First-principles data

We ran HSE06 ΔSCF on r2SCAN+rVV10 geometries on a C atom (in C4H12N2Sn; bonded to 3 H and N; one of 4 alike) of the adsorbed product of the step O-H* + O-Sn(NMe2)3* → (O)2Sn(NMe2)2* + HNMe2 (earlier: Sn(NMe2)4 binds at O-H and loses NMe2 as HNMe2) on amorphous SiO2 with 4.1 OH per nm² (coverage 0.69 per nm²) (remark: its lab check passed, but had no case like this; one small patch, and a learned potential made the glass; the surface is metastable, as it has a lower form; the product may have lower forms) and found that its C 1s BE (vs. E_vac of the adsorbate-free surface, one-point calibration to experiment) is 291.67 eV.